DFT results

AlBN₂ (space group No. 31), under biaxial strain of +3% in the (100) plane | PET-OMAD-S (machine-learned potential) | strain energy E_s 26.45 meV atom⁻¹ | avg. in-plane stress (+ = tension) 16.87 GPa
SiC (space group Imm2), +2.25% biaxial strain in the (010) plane | DFT (r2SCAN) | strain energy E_s 16.31 meV atom⁻¹ | avg. in-plane stress (+ = tension) 10.35 GPa
La₃CuSnSe₇ (space group No. 173), uniaxial ε_[112̄0] = -4.5%, ε_⊥ = 0 | r2SCAN+rVV10 | strain energy E_s 17.36 meV atom⁻¹ | applied uniaxial stress (σ > 0 for tension) -4.832 GPa
Rb₃CdH₅ (space group No. 140), under biaxial strain of +2.4% in the (001) plane | DFT (r2SCAN) | strain energy E_s 1.763 meV atom⁻¹ | avg. in-plane stress (+ = tension) 0.531 GPa